First-principles data

Within r2SCAN, tetragonal ScZrCu (space group I4mm) is found to have a reflectance at 450 nm of 58 %, a reflectance at 550 nm of 60 %, a reflectance at 633 nm of 57 % and a reflectance at 650 nm of 56 %.
triclinic La(H₂PO₂)₃·H₂O (space group P1̄) was studied in r2SCAN+rVV10, where its modulus of elasticity in shear equals 9.7 GPa, its Young's modulus E equals 25.9 GPa, its lateral contraction ratio ν equals 0.33, its theoretical density equals 2.69 g cm⁻³, its bulk modulus B equals 24.4 GPa and its A^U equals 4.0.